crystal & case & method & remark & result \\
\hline
rearranged form of amorphous Al2O3 with OH, then modified (added HCl: 3.6 per nm²) & recoil ejection of AlCl(OH2) from the surface, kick along the outward normal to the group AlCl(OH2) as a whole, which has 3 Al-O bonds to the surface and whose Al lies 1.47 Å below the highest atom, 1.11 nm² cell at 0 K, one trajectory after a recoil of 10.38 eV, the departing fragment being the kicked atoms with any ligands that hung on them, less any that have broken away & r2SCAN molecular dynamics & may be off, as the trajectory didn't conserve energy well; a learned potential made the glass & rise of the departing fragment (at 10.3 fs) 0.50 Å; rise of the departing fragment (at 22.3 fs) 1.03 Å; rise of the departing fragment (at 35.8 fs) 1.54 Å; rise of the departing fragment (at 52.3 fs) 2.03 Å; rise of the departing fragment (at 71.8 fs) 2.51 Å; rise of the departing fragment (at 100.3 fs) 3.01 Å \\
reconstructed, unterminated monoclinic HfO₂ (001) & recoil ejection of Hf from the surface, kick along the outward normal to the Hf atom, which has 5 Hf-O bonds to the surface and lies 0.92 Å below the highest atom, 1.06 nm² cell at 0 K, one trajectory after a recoil of 15.09 eV, the departing fragment being the kicked atoms with any ligands that hung on them, less any that have broken away & r2SCAN molecular dynamics & may be off, as the trajectory didn't conserve energy well & rise of the departing fragment (at 14.41 fs) 0.57 Å; rise of the departing fragment (at 26.91 fs) 1.01 Å; rise of the departing fragment (at 43.64 fs) 1.55 Å; rise of the departing fragment (at 61.62 fs) 2.06 Å; rise of the departing fragment (at 79.62 fs) 2.51 Å; rise of the departing fragment (at 104.89 fs) 3.02 Å \\
MgO(100) with each replaced O exchanged for 2 Cl, 5.7 per nm², starting from the bare surface & recoil ejection of MgCl from the surface, kick along the outward normal to the group MgCl as a whole with ligands that it shared with its neighbours, which has 5 Mg-Cl and 1 Cl-Mg bonds to the surface and whose Mg lies 1.42 Å below the highest atom, 1.41 nm² cell at 0 K, one trajectory after a recoil of 7.92 eV, the departing fragment being the kicked atoms with any ligands that hung on them, less any that have broken away & r2SCAN molecular dynamics & - & rise of the departing fragment (at 10.16 fs) 0.51 Å; rise of the departing fragment (at 21.25 fs) 1.05 Å; rise of the departing fragment (at 32.84 fs) 1.57 Å; rise of the departing fragment (at 43.04 fs) 2.01 Å; rise of the departing fragment (at 56.55 fs) 2.54 Å; rise of the departing fragment (at 70.92 fs) 3.03 Å \\